DFT (PBE) run on CaCeS2 in R-3m finished: atomic volume = 23.5 A^3/atom
DFT (PBE) run on TiReSi in P-62m finished: net magnetic moment μ = 0.00 μB per atom